{"compound": "baddeleyite-type hafnium oxide", "system": "pair made of N replacing O and N replacing O (N_O–N_O)", "method": "PBE0", "association energy (N_O^{+2} + N_O^{+2} -> (N_O-N_O)^{+4}, energy released on pairing) [eV]": 3.24, "association energy (N_O^{+1} + N_O^{+2} -> (N_O-N_O)^{+3}, energy released on pairing) [eV]": 3.73, "association energy (N_O^{0} + N_O^{+2} -> (N_O-N_O)^{+2}, energy released on pairing) [eV]": 3.38, "association energy (N_O^{-1} + N_O^{+2} -> (N_O-N_O)^{+1}, energy released on pairing) [eV]": 2.46, "association energy (N_O^{-1} + N_O^{-1} -> (N_O-N_O)^{-2}, energy released on pairing) [eV]": -0.24}